DFT results

Formula, Space group, Method, Local magnetic moment on Ni [μB], Local magnetic moment on Rh [μB], Local magnetic moment on Ir [μB], Local magnetic moment on O [μB]
trigonal nickel rhodium iridium oxide (NiRhIrO6), "P-31c, No. 163", r²SCAN+U, -1.60, 0.56, 0.89, 0.26